DFT results

CsCrI3 (space group C2/c) / r2SCAN+rVV10 / density ρ 4.85 g/cc / ΔE vs. competing phases -6 meV per atom / cohesive energy Ec 2.87 eV per atom
TlBiSiTe4 (space group I222) / r²SCAN / density ρ 5.96 g/cc / ΔE vs. competing phases 78 meV per atom / cohesive energy Ec 2.77 eV per atom
cubic perovskite NaMoO3 / r2SCAN+rVV10 / density ρ 4.83 g/cc / ΔE vs. competing phases 6 meV per atom / cohesive energy Ec 5.36 eV per atom / DOS(EF) 0.21 per eV per atom
K2CuBAs2 (space group C2/m) / r2SCAN+rVV10 / density ρ 3.11 g/cc / ΔE vs. competing phases 282 meV per atom / cohesive energy Ec 3.20 eV per atom
FeNiP2 (space group P2_1/m) / GGA-PBEsol / density ρ 6.45 g/cc / DOS(EF) 0.58 per eV per atom
CsAsOF4 (space group P2_1/c) / r2SCAN+rVV10 / density ρ 4.42 g/cc / ΔE vs. competing phases -19 meV per atom / cohesive energy Ec 3.96 eV per atom
RbLuHfO4 (space group P2/m) / r²SCAN / density ρ 6.66 g/cc / ΔE vs. competing phases 50 meV per atom / cohesive energy Ec 6.57 eV per atom
Sn2SbPS6 (space group Cmc2_1) / r2SCAN+rVV10 / density ρ 3.89 g/cc / ΔE vs. competing phases 95 meV per atom / cohesive energy Ec 3.50 eV per atom